Calculated properties

Within HSE, an O vacancy near the interface of Al2O3 on Si(001) (5.4 Å into the amorphous Al2O3 from interface 1, the upper (001) face of Si against Al2O3, at a site bonded to 4 Al, Fermi level at the VBM of Si, against O2 molecules) (remark: one site in one model; not converged with the cell's size; a lower structure may be missing; not checked against measurements) is found to have a formation energy of the +2 charge state of 3.37 eV.
the unimolecular decomposition of MoOFCl(g) to MoFCl(g) and O(g) was studied in PBE0-D3(BJ)//ωB97X-D3(BJ) (remark: not checked against measurements), where its bond dissociation energy at 0 K equals 6.51 eV.
A silicon vacancy in orthorhombic rhodium monosilicide in Pnma was studied in r2SCAN + dilute-defect thermodynamics (remark: not checked against measurements), where its E_f,eff (low T, stoichiometric composition) equals 2.15 eV.
Within r2SCAN+rVV10, a pseudomorphic Pt film on Ti(0001) (remark: this method missed its lab check on wetting; the slab's magnetism may be an artefact) is found to have a ΔE_f (ML 1) per atom vs. unstrained bulk metal, negative for wetting of -1.42 eV, an energy cost per atom of growing monolayer 2 from strain-free bulk metal of 0.46 eV, an energy cost per atom of growing monolayer 3 from strain-free bulk metal of 0.30 eV, an excess surface energy of the monolayer-covered substrate over the bare substrate, bulk-metal reference of -3.07 J/m2, an E_b(1 ML) = (E_slab + N E_atom − E_ML/slab)/N of 7.53 eV and an energy per film atom to move the first monolayer from on top of the substrate to just below its top layer of 0.28 eV.
Within r2SCAN+rVV10 with HSE06 band edges, interstitial B in wurtzite CdSe in P63mc (with the pure elements as reservoirs) (remark: a lower state may be missing; not checked against measurements) is found to have a defect formation enthalpy with the Fermi energy at midgap of 2.95 eV and a lowest-formation-energy charge state at midgap of 3 e.
CH4 on Ru(0001) with 5.9 preadsorbed I atoms per nm² (A = 1.02 nm²) was studied in rev-vdW-DF2, where its C–H bond length in the adsorbate equals 1.10 Å.
Within r²SCAN, wurtzite-type Al0.67Sc0.33N with boron substituted on 8.33% of the cation sites ((0001) film, equibiaxial strain +1%, one SQS realization (Al28Sc16B4N48), single polarization domain) (remark: not checked against measurements) is found to have a piezoelectric stress coefficient e33 of 2.42 C/m², a piezoelectric stress coefficient e31 of -0.72 C/m², a piezoelectric stress coefficient e15 of -0.18 C/m² and an e31,f of -2.33 C/m².
Within HSE06 on r2SCAN geometries, an O atom (bonded to 3 Ga; 2.59 Å from the defect) at an O vacancy (charge 0; the missing O was bonded to 1 Ga and 2 Zn; nearest metals Zn at 1.3 Å, Ga at 1.8 Å, Zn at 2.8 Å, Ga at 3.0 Å and Zn at 3.1 Å) in amorphous Ga-Zn oxide (Ga:Zn = 2:1) (remark: such values missed their lab check; a learned potential made the glass; includes a lasting rearrangement of the glass) is found to have a ¹⁷O quadrupolar coupling constant C_Q of 5.19 MHz.
Within rev-vdW-DF2//r2SCAN+rVV10, the reaction MoO2Cl2 → MoO2Cl* + Cl* (dissociative adsorption) on bare Si(100), with buckled dimers (p(2×2)) (surface supercell of 1.18 nm²) (remark: not checked against measurements; a more strongly bound state lies off this path; an electron probably moves on adsorption; the surface has already gained unpaired spins) is found to have an energy of adsorption before reaction, with negative values for bound states of -1.96 eV.
Within r2SCAN+rVV10//rev-vdW-DF2, adsorbed SiF3 on Si-terminated TaSi2(10-12) (remark: the same calculation in rev-vdW-DF2 missed its lab check) is found to have a formation energy E_f with respect to gaseous HF, SiH4 and H2 of -4.72 eV.
the gas-phase dissociative electron attachment e⁻ + Cu(CO)2 → Cu(CO)⁻ (as loosely held pieces) + CO was studied in CCSD(T)//ωB97X-D3(BJ) (remark: not checked against measurements; a ground state's spin is unsure), where its 0 K thermochemical threshold energy equals 0.32 eV.
Within r2SCAN+rVV10, the reaction Cl(g) + H* → HCl(g) (abstraction by a radical) at a surface Si atom at a step's edge on H-covered Si(001)-2×1 with unrebonded SB steps (4.73 nm² cell) (remark: not checked against measurements; an electron probably moves on adsorption; other bonds change too; the surface has already gained unpaired spins) is found to have an energy of adsorption before reaction, with negative values for bound states of -1.89 eV.
Within rev-vdW-DF2, CCHCHC(CH)CHC_ads on rhodium (111) is found to have a d_min(C–Rh), adsorbate C to surface Rh of 1.98 Å and a max. C-C bond length (adsorbate) of 1.50 Å.
Within r²SCAN, an O atom (bonded to 2 In and 2 Zn; 3.75 Å from the defect) at an O vacancy (charge 0; the missing O was bonded to 2 In, 1 Ga and 1 Zn; nearest metals In at 1.6 Å, In at 2.0 Å, Zn at 2.5 Å, Ga at 2.8 Å and Zn at 3.6 Å) in amorphous mixed oxide of indium, gallium and zinc in the atomic proportions 5:1:3 (remark: such values missed their lab check; a learned potential made the glass) is found to have a ¹⁷O quadrupolar coupling constant C_Q of -2.23 MHz and an asymmetry parameter of the nuclear quadrupole interaction of 0.85.
the transition state for diffusion of O into the Al-terminated Al3Ti(110) surface (the most weakly bound atom of an adsorbed layer of 10.0 O atoms/nm² (7 per cell), with the others left on the surface, between its most stable site on the surface and that up to 2.15 Å deep) was studied in rev-vdW-DF2 (remark: the layer reconstructs the surface, and other reconstructions may be lower), where its maximum displacement d_max of any host atom in response to all O in the supercell equals 0.89 Å and its host deformation energy E_def (per cell, all O atoms combined) equals 1.48 eV.
Within r²SCAN, an O atom (bonded to 1 Ga and 3 Zn; 3.15 Å from the defect) at interstitial H (charge -1; as a hydroxyl; nearest metals Zn at 2.5 Å, Zn at 2.5 Å, Zn at 2.7 Å, Zn at 3.2 Å and Zn at 3.6 Å) in low-density amorphous InGaZnO4 (5.53 g/cm³) (remark: not checked against measurements; a learned potential made the glass; it may ionize in a larger cell; metals trap two of the electrons, and in HSE06 such forms are almost never as stable as charge +1; includes a lasting rearrangement of the glass; without the cell's charged background, about 0.2 eV higher per unit of positive charge; with the core hole its sign may differ) is found to have an O 1s BE shift (initial state only) vs. mean O BE of the defect-free film of 0.23 eV and an initial-state oxygen 1s core-electron binding energy minus that of the same atom without the defect of -0.26 eV.
A defect pair of a nitrogen-on-oxygen substitution and a lanthanum vacancy in A-type lanthanum sesquioxide (charge +2, on the O site with 4 La at 2.37 to 2.45 Å, atom: O with 3 La at 2.28 to 2.32 Å, 2.5 Å from the defect) was studied in r2SCAN ΔSCF (remark: such values missed their lab check), where its O 1s XPS chemical shift vs. the equivalent site in the defect-free crystal equals -0.30 eV, its O 1s core-level binding energy shift relative to the average over O sites in the perfect crystal equals -0.17 eV, its O 1s initial-state CLS vs. the equivalent site in defect-free bulk equals -0.27 eV and its ΔE_B(O 1s) due to final-state effects (vs. the same site in the pristine host) equals -0.03 eV.
the gas-phase dissociative ionization e⁻ + Hf(OMe)3(SMe) → Hf(OMe)2(SMe)⁺ + OCH3 + 2 e⁻ was studied in r2SCAN-D4//ωB97X-D3(BJ) (remark: not checked against measurements), where its 0 K thermochemical threshold energy equals 11.01 eV.
Within r2SCAN on HSE06 geometries, a defect pair of a boron-on-germanium substitution and a silicon vacancy in zinc-blende SiGe (an ordered alloy, charge 0, spin 1/2, about Cs symmetry, nucleus: Si with 4 Ge at 2.40 to 2.41 Å, 2.4 Å from the atom with the most spin, mean of 2 alike) (remark: the isotropic part lacks core polarization) is found to have a ²⁹Si a_iso of -11.7 MHz and an axial component b of the ²⁹Si hyperfine tensor (A∥ = a + 2b) of -4.09 MHz.
Within B2GP-PLYP-D3(BJ)//ωB97X-D3(BJ), the gas-phase dissociative electron attachment e⁻ + SiHEt → SiH + C2H5⁻ (remark: not checked against measurements) is found to have a 0 K thermochemical threshold energy of 3.17 eV.
an isolated pair of neutral Mg and Nb atoms (lowest electronic state found, head-on collision, by centre-of-mass energy) was studied in scalar-relativistic LDA (remark: not checked against measurements), where its closest-approach distance at 1 eV equals 2.035 Å, its closest-approach distance at 3 eV equals 1.857 Å, its closest-approach distance at 10 eV equals 1.568 Å, its closest-approach distance at 30 eV equals 1.285 Å, its closest-approach distance at 100 eV equals 0.986 Å and its closest-approach distance at 300 eV equals 0.717 Å.
a Si dangling bond with two C back-bonds and one N back-bond near the nitridated SiO2/4H-SiC(11-20) interface (0.6 Å into the 4H-SiC from interface 1, total charge 0, reaction: Si-F + H2O → Si-OH + HF) was studied in r²SCAN (remark: one path at one site in one model; an end point may not be fully relaxed; the reactants have a lower arrangement; only H's modes are counted, with one too many at the saddle; not checked against measurements), where its ΔZPE of the forward barrier for H equals -0.128 eV, its zero-point energy of the transition state minus that of the reactant state, with deuterium equals -0.090 eV, its zero-point contribution to the barrier of the back reaction with hydrogen equals -0.088 eV, its zero-point energy correction to the reverse barrier for deuterium equals -0.062 eV, its zero-point vibrational energy (ZPVE) correction to the energy of reaction, with H equals -0.040 eV and its reaction-energy shift from zero-point motion for ²H equals -0.029 eV.
Ta on Ga's site in wurtzite GaN in P63mc (charge +2, no free-carrier scattering, averaged over directions) was studied in r2SCAN + T-matrix and Boltzmann transport (remark: this method missed its lab check on dopants that give free carriers; the defect's scattering is probably a little low), where its defect density threshold for 10% suppression of κ_ph at T = 300 K equals 4.8e+18 cm^-3 and its defect density threshold for 50% suppression of κ_ph at T = 300 K equals 6.5e+19 cm^-3.
Within GGA-PBEsol, the β-Ga2O3 (-312) twin boundary (remark: from thin grains and few k-points, so it can be tenths of an eV off; the two grains' band edges are offset, which narrows the gap; a lower structure may exist) is found to have a calculated electronic band gap of 1.84 eV.
SiH4 adsorbed on α-cristobalite SiO2(101) with 4.9 NH2 per nm² (coverage 0.61 per nm², intact) was studied in CCSD(T)-corrected RPA+rSE//r2SCAN+rVV10 (remark: not checked against measurements; the surface is metastable, as it has a lower form), where its adsorption energy, defined as E(adsorbate/surface) − E(surface) − E(free adsorbate) equals -0.20 eV.
Within r²SCAN, wurtzite-type GaN with Sc substituting 16.7% of the cations in c-axis-oriented columns (no external stress, supercell composition Ga40Sc8N48, one polar domain) (remark: not checked against measurements) is found to have a piezoelectric stress coefficient e33 of 1.14 C/m², a piezoelectric stress coefficient e31 of -0.45 C/m², a piezoelectric stress coefficient e15 of -0.27 C/m² and an e31,f of -0.84 C/m².
An O atom (neighbours Ga at 1.93 Å (which has 4 O), Ga at 1.96 Å (4 O), Ga at 1.99 Å (4 O), In at 2.44 Å (4 O); 2.37 Å from the defect) at an O vacancy holding two H (charge 0; as two H on metals; the missing O was bonded to 2 In and 1 Ga; nearest metals In at 1.8 Å, Ga at 1.8 Å, In at 2.3 Å, Ga at 3.1 Å and Ga at 3.2 Å) in amorphous mixed oxide of indium, gallium and zinc in the atomic proportions 1:3:2 was studied in HSE06 on r2SCAN geometries (remark: such values missed their lab check; a learned potential made the glass), where its ¹⁷O quadrupolar coupling constant C_Q equals 3.84 MHz and its asymmetry parameter of the nuclear quadrupole interaction equals 0.41.
gaseous Ta(OMe)5⁺ (doublet, cation of: pentamethoxotantalum) was studied in ωB97X-D3(BJ), where its smallest tantalum–oxygen internuclear separation (central atom to ligand) equals 1.833 Å, its maximum Ta–O distance (central atom to ligand) equals 2.326 Å, its smallest angle subtended at tantalum by two bonded oxygen atoms equals 78 deg and its max. bond angle O-Ta-O equals 179 deg.
Within r²SCAN, the Sc vacancy on Sc/Si-terminated CrB-type ScSi(001) (ideal cut) (remark: this method missed its lab check on pure metals' adatoms; a lower path may exist) is found to have a migration barrier parallel to [100] of 1.57 eV, an activation energy for diffusion along [100] (formation + migration), stoichiometric crystal at 300 °C of 2.72 eV, an energy barrier to migration at right angles to [100] of 2.81 eV and a sum of formation and migration energies for diffusion across [100], stoichiometric composition at 300 °C of 3.96 eV.
Al(CH3CH(CH2)CH3)(Cp)_ads → Al(Cp)_ads + CH3CH(CH2)CH3_ads on CoAl(110) (Al/Co termination, Cp = cyclopentadienyl) was studied in harmonic transition-state theory on optB88-vdW//rev-vdW-DF2 (remark: the same calculation in rev-vdW-DF2 missed its lab check on barriers; the program warned about an electronic state; a much lower path may exist), where its base-10 logarithm of the forward reaction rate constant in s⁻¹ at 200 °C equals -0.8, its base-10 logarithm of the forward reaction rate constant in s⁻¹ at 300 °C equals 1.8 and its base-10 logarithm of the forward reaction rate constant in s⁻¹ at 400 °C equals 3.7.
the gas-phase reaction Rh(acac)3 + H2 → RhH(acac)2 + Hacac (acac: acetylacetonato) was studied in PBE0-D3(BJ) (remark: not checked against measurements; oxidative addition wasn't searched), where its one-step barrier height in enthalpy at 298 K with respect to the free reactants equals 158.5 kJ mol⁻¹ and its ΔS^‡ of the elementary step at 298 K and 1 bar, vs. separated reactants equals -88 J/(mol K).
An F atom (bonded to C; one of 5 alike) of intact adsorbed hexafluoroacetylacetone (enol) on a-HfO2 functionalized with OH at 6.7 groups/nm² (surface coverage 0.84 nm⁻²) was studied in r2SCAN+rVV10 (remark: one small patch, and a learned potential made the glass; at best metastable, as a reacted form is lower; a bond of the surface opens), where its F–C bond length equals 1.35 Å and its height z (z = 0 at the top heavy atom of the adsorbate-free surface) equals -0.2 Å.